Calculated properties

With DFT-PBEsol, we obtain for KIn2Ga (space group F-43m, No. 216) (remark: without LO-TO splitting) a maximum zone-center phonon frequency (no LO-TO splitting) of 171 cm-1.